First-principles data

compound  system  theory  remark  Bader charge on that O atom [e]
O interstitial in amorphous InGaZnO$_4$  charge -1, with O bonded to Ga at 1.88 Å, Zn at 1.92 Å, In at 2.18 Å  DFT-r2SCAN  a learned potential made the glass  -1.08
O interstitial in amorphous In-Ga-Zn-O (In:Ga:Zn = 2:3:1)  charge q = -1, O bound to two Ga atoms at 1.86 and 1.94 Å and one In atom at 2.20 Å  DFT-r2SCAN  a learned potential made the glass  -1.31